Formula & System & Functional & Remark & ΔE$_{vac}$ (adsorbate-covered minus adsorbate-free surface) [eV] \\
\hline
hydroxylated monoclinic HfO$_2$(-111) surface (2.3 terminal OH/nm², 2.3 bridging OH/nm²) & intact adsorbed EtSH, coverage 0.76 per nm² & r2SCAN on r2SCAN+rVV10 geometries & - & -0.30 \\
Si$_{0.5}$Ge$_{0.5}$(100)-(2×1):H with one H per dimer atom & reacted O2 (inserted into a surface Si-Si bond), coverage 0.82 per nm² & r2SCAN on r2SCAN+rVV10 geometries & one random arrangement of the alloy; other products may be lower & 0.14 \\
bare (100)-oriented silicon surface with asymmetric dimers in a primitive (2×2) pattern & intact adsorbed HfI4, coverage 0.85 per nm² & r2SCAN on r2SCAN+rVV10 geometries & - & 0.24 \\
bare α-Al2O3(0001) & intact adsorbed CoCp(CO)2, coverage 0.73 per nm² & r2SCAN on r2SCAN+rVV10 geometries & - & -0.90 \\
α-cristobalite SiO$_2$(101) with 4.9 Q³ silanols/nm² & reacted ZrCp(NMe2)3 (turned into C11H24N3Zr (with H from the slab, on O)), coverage 0.61 per nm² & r2SCAN on r2SCAN+rVV10 geometries & other products may be lower & -0.84 \\
amorphous InGaZnO$_4$ bearing 6.9 OH groups per square nanometer & intact adsorbed Ru(EtCp)2, coverage 0.86 per nm² & r2SCAN on r2SCAN+rVV10 geometries & one small patch, and a learned potential made the glass; the surface is metastable, as it has a lower form & -0.39 \\
bare, unpassivated (-111) surface of the monoclinic polymorph of ZrO$_2$ & reacted SiMe3Cl (split into C3H9Si (on O) and Cl (on Zr)), coverage 0.75 per nm² & r2SCAN on r2SCAN+rVV10 geometries & other products may be lower & -0.19 \\
bare (100)-oriented germanium surface with asymmetric dimers in a primitive (2×2) pattern & reacted B2H6 (rearranged), coverage 0.78 per nm² & r2SCAN on r2SCAN+rVV10 geometries & other products may be lower & 0.32 \\
amorphous Si$_3$N$_4$ with NH$_2$ and NH surface densities of 4.3 and 4.3 nm⁻², respectively & intact adsorbed NH3, coverage 0.86 per nm² & r2SCAN on r2SCAN+rVV10 geometries & one small patch, and a learned potential made the glass; the surface is metastable, as it has a lower form & -0.37 \\
AlN(10-10) surface with every topmost Al capped by one NH$_2$ and every topmost N by one H & reacted HF (split into F (with no bond to the surface) and H (on N)), coverage 1.08 per nm² & r2SCAN on r2SCAN+rVV10 geometries & other products may be lower & 0.39 \\
bare anatase TiO2(101) & adsorbed product of the step Hf(NMe2)4 → Hf(NMe2)3* + NMe2*, coverage 0.86 per nm² & r2SCAN on r2SCAN+rVV10 geometries & the product may have lower forms & -1.23 \\